Computed values

formula & case & functional & remark & result \\
\hline
amorphous SiO2 surface model (OH coverage = 4.1 nm⁻²) & band of the wag of CH2 bonded to C and N (mixed with the umbrella of CH3 bonded to C; 2 modes per cell) at the reacting site after the step O-H* + SiMe3(NEt2) → O-SiMe2(NEt2)* + CH4, 1.5 nm² cell & GGA-PBEsol & not checked against measurements; one small patch, and a learned potential made the glass; the product may have lower forms; rough, from few k-points & infrared band strength per cell, summed over the two in-plane axes 62 km/mol \\
β-Si3N4(0001) with 6.0 NH2/nm² and 6.0 NH/nm² & band of the rock of NH2 bonded to Hf and Si (mixed with the twist of NH2 bonded to Hf and Si; one mode per cell) at the reacting site after the step N-H* + HfI4 → N-HfI3* + HI, 1.5 nm² cell & rev-vdW-DF2 & not checked against measurements; the product may have lower forms; less sure, as it couples to atoms that were held & per-cell infrared absorption intensity for light polarized normal to the surface 1.2 km/mol \\
hydroxylated monoclinic HfO2(-111) slab carrying 2.3 bridging and 2.3 terminal OH groups per square nanometer & band of the Hf-O stretch of OH bonded to Al and Hf (one mode per cell) at the reacting site after the step O-H* + AlEt3 → O-AlEt2* + C2H6, 1.3 nm² cell & r2SCAN+rVV10 & not checked against measurements; the product may have lower forms & per-cell infrared absorption intensity for light polarized normal to the surface 3.4 km/mol \\
bare Ir(111) & band of the antisymmetric C-H stretch of CH2 bonded to two Ir (one mode per cell) at the reacting site after the step Me* → CH2* + H* (earlier: Me is adsorbed alone), 1.0 nm² cell & r2SCAN+rVV10 & not checked against measurements; other bonds also changed, which the equation doesn't show; the product may have lower forms & per-cell infrared absorption intensity for light polarized normal to the surface 0.0 km/mol \\
clean Si(111)-2×2 with adatoms & band of the antisymmetric Si-Cl stretch of Cl bonded to Si (one mode per cell) at the reacting site after the step SiH2Cl2(g) → SiHCl2* + H* (at an adatom and the nearest rest atom (bare Si and bare Si)), 1.5 nm² cell & GGA-PBEsol & not checked against measurements; the product may have lower forms; rough, from few k-points & infrared band strength per cell, summed over the two in-plane axes 100 km/mol \\
(OH + H)/Ge(100)-(2×1) with one pair on every dimer and all pairs oriented alike along the row & band of the torsion of OH bonded to Ge (the lower in wavenumber of 2 such; one mode per cell) at the reacting site after the step O-H* + SiMe3(NMe2) → O-SiMe3* + HNMe2, 1.3 nm² cell & GGA-PBEsol & not checked against measurements; the product may have lower forms & per-cell infrared absorption intensity for light polarized normal to the surface 1.9 km/mol \\
bare Ru(0001) surface & band of the symmetric C-H stretch of CH2 bonded to C and Ru (one mode per cell) at the reacting site after the step Pt(MeCp)Me3 → C9H15Pt* + H* (Pt(MeCp)Me3 dissociates at a C-H bond of the ring's methyl), 1.0 nm² cell & r2SCAN+rVV10 & not checked against measurements; the product may have lower forms & per-cell infrared absorption intensity for light polarized normal to the surface 1.7 km/mol \\
bare Mo(110) surface & band of the antisymmetric C-H stretch of CH3 bonded to N (2 modes per cell) at the reacting site before the step NMe2* → NMe* + CH3* (earlier: NMe2 is adsorbed alone), 1.1 nm² cell & GGA-PBEsol & not checked against measurements & per-cell infrared absorption intensity for light polarized normal to the surface 1.5 km/mol \\
hydroxylated α-Al2O3(0001) (15.3 bridging OH/nm²) & band of the rock of CH3 bonded to Si (mixed with the antisymmetric Si-C stretch of CH3 bonded to Si; the 3rd highest in wavenumber of 3 such; 2 modes per cell) at the reacting site before the step O-SiMe3* + TiCl4 → O-TiCl3* + SiMe3Cl (earlier: SiMe3(NMe2) binds at O-H and loses NMe2 as HNMe2), 1.4 nm² cell & r2SCAN+rVV10 & not checked against measurements & per-cell infrared absorption intensity for light polarized normal to the surface 7.8 km/mol \\